Simulation summary

compound  case  theory  remark  result
the aqueous oxidation of the Si-Ge bond of Si(OH)3-GeH3 (a cluster model of SiGe) by ClO⁻  3 further explicit waters, etchant at 1 mol/L, one-step oxidation  ωB97M-V/SMD//B3LYP-D4  this method missed its lab check; the change with temperature is unreliable; only the oxidant's O transfer was searched, and its Cl transfer may be much faster; ωB97M-V's barriers for Ge and SiGe are far above those from measured etch rates  maximum Gibbs energy rise from the reactants or any minimum to a later transition state at 80 °C 47.7 kJ mol⁻¹; log₁₀(k_TST/s⁻¹) per bond (80 °C, [etchant] = 1 M) 5.8
cleavage of the Mo–O bond by aqueous OH⁻ in the MoO2(OH)-OMoO2OH cluster model of MoO3  2 extra explicit H2O, [etchant] = 1 M, hydrolysis pathway  ωB97M-V/SMD//B3LYP-D4  this method missed its lab check; the change with temperature is unreliable; the metal has fewer neighbors than in many solids, so may react far more easily than its film; the metal may hold too few waters; ωB97M-V's barriers on metals are below measured ones; forms with a further bridge, which can be much lower, were left out  maximum Gibbs energy rise from the reactants or any minimum to a later transition state at 80 °C 25.4 kJ mol⁻¹; log₁₀(k_TST/s⁻¹) per bond (80 °C, [etchant] = 1 M) 9.1
cleavage of the Si–Ge bond by aqueous NH2O⁻ in the SiH(GeH3)2-GeH3 cluster model of SiGe  microsolvated by 3 extra waters, 1 mol/L etchant, associative route  ωB97M-V/SMD//B3LYP-D4  this method missed its lab check; the change with temperature is unreliable; ωB97M-V's barriers for Ge and SiGe are far above those from measured etch rates  maximum Gibbs energy rise from the reactants or any minimum to a later transition state at 80 °C 70.7 kJ mol⁻¹; log₁₀(k_TST/s⁻¹) per bond (80 °C, [etchant] = 1 M) 2.4
cleavage of the Sn–O bond by aqueous HF2⁻ in the Sn(OH)3-OSn(OH)3 cluster model of SnO2  3 extra explicit H2O, [etchant] = 1 M, incoming ligand coordinates to the metal first  ωB97M-V/SMD//B3LYP-D4  this method missed its lab check; the change with temperature is unreliable; the metal has fewer neighbors than in many solids, so may react far more easily than its film; the metal may hold too few waters; ωB97M-V's barriers on metals are below measured ones; forms with a further bridge, which can be much lower, were left out  maximum Gibbs energy rise from the reactants or any minimum to a later transition state at 80 °C 53.8 kJ mol⁻¹; log₁₀(k_TST/s⁻¹) per bond (80 °C, [etchant] = 1 M) 4.9
HF2⁻-driven scission of the Si–P bond of Si(OH)3–PH2, a cluster model of P-doped silicon, in aqueous solution  microsolvated by 3 extra waters, 1 mol/L etchant, associative route  ωB97M-V/SMD//B3LYP-D4  this method missed its lab check; the change with temperature is unreliable  maximum Gibbs energy rise from the reactants or any minimum to a later transition state at 80 °C 55.8 kJ mol⁻¹; log₁₀(k_TST/s⁻¹) per bond (80 °C, [etchant] = 1 M) 4.6
the aqueous cleavage of the Sc-O bond of Sc(OH)2(H2O)-OSi(OH)3 (a cluster model of a silicate of Sc) by H2O2 (keeping its O-O bond)  3 further explicit waters, etchant at 1 mol/L, a path on which the metal first binds the new group  ωB97M-V/SMD//B3LYP-D4  this method missed its lab check; the change with temperature is unreliable; the metal has fewer neighbors than in many solids, so may react far more easily than its film; the metal may hold too few waters; ωB97M-V's barriers on metals are below measured ones; forms with a further bridge, which can be much lower, were left out  activation free energy at 80 °C (largest rise from the reactants or any earlier minimum, on or off the pathway) 51.0 kJ mol⁻¹; log₁₀(k_TST/s⁻¹) per bond (80 °C, [etchant] = 1 M) 5.3